We ran ωB97X-D3(BJ) on the transition state of the gas-phase oxidative addition Ru(PhEt) + H2S → RuH(PhEt)(SH) (singlet path; PhEt: ethylbenzene) (remark: spin-contaminated) and found that its length of the breaking S–H bond is 1.38 Å, its Mayer bond order (MBO) of the S–H bond being broken is 0.86, its d(Ru–S) of the forming bond is 2.40 Å, its Mayer bond order of the forming Ru-S bond is 0.58, its d(Ru–H) of the forming bond is 2.22 Å and its Mayer bond order of the forming Ru-H bond is 0.12.